DFT results

optB88-vdW//rev-vdW-DF2 run on the reaction SiH4* + F* → SiH3* + HF* on Si-terminated MnP-type RhSi(011) (axes b < a < c) (remark: the same calculation in rev-vdW-DF2 missed its lab check; only an estimate, as no saddle converged) finished: ETS − EIS, with the reactants adsorbed separately as the initial state = 1.06 eV
HSE06 run on wurtzite AlN, diffusion of the Be_Al-Va_Al complex, path: the lowest for long-range travel within one plane, charge -4 (remark: the pair may not be bound; a rival form or path lies close; not checked against measurements) finished: migration volume (positive if pressure raises the barrier) = -0.2 Å³, rate of change of the diffusion barrier with equibiaxial tensile strain in the (001) plane = -8 meV/%, smallest signed change in migration barrier per unit tensile strain over all orientations, uniaxial stress along [100] = -67 meV/%, maximum strain derivative of the migration barrier over orientations, uniaxial stress along [100] (tensile strain positive) = 39 meV/%
PBEsol (partly with r2SCAN force constants) + T-matrix and Boltzmann transport run on alpha-Al2O3 (space group R-3c), Si_i center, defects of charge +4 at 1 × 10²⁰ cm⁻³, no scattering by free electrons or holes (remark: the same calculation in r2SCAN missed its lab check on dopants that give free carriers; the defect's scattering is probably a little low) finished: average phonon-defect scattering rate at 2 THz due to force-constant changes only = 2.9 ns⁻¹, average phonon-defect scattering rate at 3 THz due to force-constant changes only = 15 ns⁻¹, average phonon-defect scattering rate at 4 THz due to force-constant changes only = 47 ns⁻¹, average phonon-defect scattering rate at 6 THz due to force-constant changes only = 300 ns⁻¹, average phonon-defect scattering rate at 8 THz due to force-constant changes only = 250 ns⁻¹, average phonon-defect scattering rate at 12 THz due to force-constant changes only = 290 ns⁻¹
r2SCAN ΔSCF on HSE06 geometries run on Si3N4/Al0.25Ga0.75N stack with interfaces on the polar Al0.25Ga0.75N faces, N atom (bonded to 1 N at 1.61 Å and 2 Si at 1.69 to 1.78 Å; 0.0 Å from the defect's centre; 3.5 Å into the amorphous Si3N4 from the interface at the metal face (0001) of Al0.25Ga0.75N) at an N dangling bond (backed by two Si) (charge +1; 3.5 Å into the amorphous Si3N4 from the interface at the metal face (0001) of Al0.25Ga0.75N) in a stack (remark: atoms' shifts narrowly missed their lab check; one small model of the interface; includes this model's interface dipole) finished: N 1s core-level shift (CLS) from the mean binding energy inside the Al0.25Ga0.75N in the absence of the defect = 1.50 eV
r2SCAN on HSE06 geometries run on BN (space group F-43m), C on N's site, charge 0, spin 1/2, about C3v symmetry, nucleus: B with 4 N at 1.56 to 1.58 Å, 4.03 Å from the atom with the most spin, mean of 3 alike finished: ¹¹B quadrupolar coupling constant CQ = 0.26 MHz, Voronoi spin population of the atom = 0.010 electrons
RPBE//rev-vdW-DF2 run on CH2CH* → CH2* + CH* reaction on nickel-terminated δ-Ni2Si(100) (axes b < a < c) (remark: not checked against measurements) finished: reaction energy for separately adsorbed reactants and products = 0.92 eV
r2SCAN run on Si2V (space group P6222), freestanding 0.48-nm-diameter nanowire oriented along the [0001] direction, 9 atoms per unit cell, composition V3Si6, T = 300 K, transport along the wire axis (remark: not checked against measurements; partly reconstructed from the ideal cut; magnetic here, unlike the bulk, perhaps spuriously; functionals differ widely on its moments; a lower magnetic state may have been missed) finished: ballistic conductance Gb = 1.05 G₀, ballistic conductance normalised to cross-sectional area = 0.456 ×10¹⁵ S/m², ballistic conductance per area normalized to the bulk value = 1.13, conductivity ratio σ/σ_bulk assuming equal, constant relaxation times = 0.727, G↑/(G↑ + G↓) in the ballistic limit (↑ = majority spin) = 48 %
scalar-relativistic Hartree-Fock run on single gas-phase pair of neutral Ti and Zn atoms, lowest electronic state found, relative to the separated-atom limit (remark: not checked against measurements) finished: interatomic potential at 0.2 Å = 11988.1 eV, interatomic potential at 0.25 Å = 7278.6 eV, interatomic potential at 0.3 Å = 4695.1 eV, interatomic potential at 0.35 Å = 3202.5 eV, interatomic potential at 0.4 Å = 2285.7 eV, interatomic potential at 0.45 Å = 1635.7 eV
ωB97M-V//ωB97X-D3(BJ) run on gaseous RuF6, name: ruthenium hexafluoride (remark: not checked against measurements; far from the other functionals) finished: EA_ad = 6.97 eV, vertical detachment energy of the anion = 7.24 eV
rev-vdW-DF2//r2SCAN+rVV10 run on amorphous SiO2 with 4.1 OH/nm², reaction [C2H3O2]* + Ru(tmm)(CO)3 → [C2H3O2]Ru(tmm)(CO)2* + CO (Ru(tmm)(CO)3 = tricarbonyl(trimethylenemethane)ruthenium) at a full inhibitor layer of acetic acid (bound by AcOH + OH* → C2H3O2* + H2O; 3.4 per nm²), in-plane cell area 1.45 nm² (remark: not checked against measurements; an unconfirmed saddle; one patch of a glass that a learned potential made; the slab has a lower form) finished: transition-state energy relative to the separated reactants = 1.30 eV, energy barrier with respect to the adsorbed state = 1.84 eV
ωB97M-V without VV10//ωB97X-D3(BJ) run on gaseous RuH(PF3)2, name: hydridobis(trifluorophosphine)ruthenium finished: magnitude of the dipole moment = 3.46 D
r2SCAN + spin-orbit coupling run on B2Mo3 (space group P4/mbm) (remark: not checked against measurements) finished: product of bulk resistivity and electron mean free path for current along a, with constant mean free path = 8.40 ×10⁻¹⁶ Ω m², resistivity–mean free path product for transport along c, constant-λ approximation = 10.6 ×10⁻¹⁶ Ω m², direction-averaged ρ₀λ product (constant mean free path approximation) = 9.03 ×10⁻¹⁶ Ω m²
B2GP-PLYP-D3(BJ)//ωB97X-D3(BJ) run on gas-phase ion-pair formation e⁻ + GeH(OMe)2 → Ge(OMe)2⁺ (rearranged) + H⁻ + e⁻ (remark: not checked against measurements) finished: 0 K thermochemical limit for the reaction = 9.42 eV
PBEsol on r2SCAN+rVV10 geometries run on substrate-free ZrO2 film with a thickness of 3 cation layers, cut parallel to the (011) plane of the polar Pca21 crystal, polar axis ∥ c, adsorbate-free, P+ and P− faces refer to the as-cut slab (remark: not checked against measurements; the film left that phase as it relaxed, and what it became depends on the search) finished: surface excess energy per unit area relative to the parent crystal, averaged over both sides = 1.339 J/m2, excess energy over the monoclinic bulk crystal (space group P21/c) = 1106.3 meV per cation, vacuum-level shift on going from the negatively to the positively polarised face = -1.23 eV
B2GP-PLYP-D3(BJ)//ωB97X-D3(BJ) run on gas-phase dissociative electron attachment e⁻ + Ge(OH)(OtBu) → Ge(OtBu)⁻ + OH (remark: not checked against measurements) finished: 0 K thermochemical limit for the reaction = 3.91 eV
HSE06 ΔSCF on r2SCAN geometries run on a-In–Ga–Zn–O with cation ratio In:Ga:Zn = 5:1:3, O atom (of a hydroxyl; neighbours Zn at 2.25 Å (which has 5 O), In at 2.33 Å (6 O), In at 2.48 Å (5 O); H at 0.969 Å; 0.97 Å from the defect) at interstitial H (charge +1; as a hydroxyl; nearest metals Zn at 2.6 Å, In at 2.8 Å, Zn at 2.8 Å, In at 2.9 Å and Ga at 3.0 Å) (remark: a learned potential made the glass; includes a lasting rearrangement of the glass; without the cell's charged background, about 0.2 eV higher per unit of positive charge) finished: O 1s BE shift vs. mean O BE of the defect-free film = 1.17 eV
transition-state theory on r2SCAN+rVV10 run on bare (100) face of TiN, reaction Zr(NMe2)4 → C8H23N4Zr* + H* (by C-H scission, on the surface's metal atoms; Zr(NMe2)4 = tetrakis(dimethylamido)zirconium) at a full inhibitor layer of bis(dimethylamino)dimethylsilane (bound by SiMe2(NMe2)2 → SiC4H12N* + C2H6N*; 1.1 per nm²), less one molecule per cell,, surface cell area 1.78 nm², p = 10 Pa (remark: not checked against measurements; its electronic state is in doubt; with estimated vibrations) finished: Arrhenius parameter Ea for the rate constant from the adsorbed state at 250 °C = 1.32 eV, log10(A / s⁻¹) for the reaction from the adsorbed state at 250 °C = 13.1, base-10 logarithm of the unimolecular rate constant from the adsorbed state in s⁻¹ at 250 °C = 0.4, log kb (base 10, backward reaction, s⁻¹) at 250 °C = 5.6, log10 of the reactive sticking coefficient at 250 °C = 0.0
harmonic transition-state theory on rev-vdW-DF2 run on the reaction CH3N(C)CHCN(CH2)CH3* + O* → CH3N(C)CHCN(CH)CH3* + OH* on Co(0001) (remark: this method missed its lab check on barriers) finished: log10 of the forward rate coefficient in s⁻¹ per surface site at 200 °C, for unit coverages of the reactants = 3.2, log10 of the forward rate coefficient in s⁻¹ per surface site at 300 °C, for unit coverages of the reactants = 4.9, log10 of the forward rate coefficient in s⁻¹ per surface site at 400 °C, for unit coverages of the reactants = 6.2, lg(k_rev/s⁻¹) at 300 °C, site-normalised, unit coverages = 5.2
PBEsol run on NiSi2 (space group Fm-3m), randomly placed B atoms on Si sites, 5.8 per 100 lattice sites, or 9% of the Si sites finished: typical dNN(B–B) = 3.62 Å, typical dNN(B→Ni) = 2.22 Å, typical dNN(B→Si) = 2.52 Å, typical dNN(Ni–Ni) = 3.68 Å, typical dNN(Ni→Si) = 2.28 Å, typical dNN(Si–Si) = 2.63 Å
a mean-field microkinetic model on optB88-vdW//rev-vdW-DF2 (worse than guessing on published processes) run on thermal atomic layer deposition of ruthenium on Ru(0001) from alternating pulses of Ru(CH2CHCH2)2(1,5-cyclooctadiene) and N2O, doses: 10 Pa for 2 s then 100 Pa for 10 s, with 5 s purges, cod: 1,5-cyclooctadiene (remark: this model missed its lab check; the model has no sink for the precursor's carbon, so any that stays limits growth; no sign that the precursor is stable) finished: highest temperature of the ALD window, scanned from 50 to 400 °C = 400 °C
RPBE on rescaled r2SCAN geometries run on AlRu (space group Pm-3m), freestanding 0.75 nm thick membrane with (100) surface orientation, made, thickness 5 atomic layers, two Al-terminated surfaces, plus an ordered top-side Cl adlayer, areal density 5.6 at./nm² finished: DOS at EF per conductor atom = 0.404 states/(eV atom)
r2SCAN+rVV10 run on hydrogen-passivated germanium (110) surface outside the reaction site, reaction Br* + H* → HBr(g) (recombinative desorption) at two bonded surface atoms (Ge-Br and Ge-H), in-plane supercell area 1.36 nm² finished: ZPVE correction to the activation barrier = -0.06 eV, change in zero-point energy on reaction to the separated products = -0.07 eV
CCSD(T)//ωB97X-D3(BJ) run on the gas-phase dissociative electron attachment e⁻ + SiH2(NH2) → SiH2 + NH2⁻ (remark: not checked against measurements) finished: 0 K thermochemical limit for the reaction = 2.68 eV
r2SCAN+rVV10 run on one Ir atom adsorbed on (2×1)-O/W(110) with 1/2 ML O at 3-fold hollow sites (remark: this method missed its lab check on metal adatoms) finished: adsorption energy referenced to the isolated gas-phase atom (negative if bound) = -6.795 eV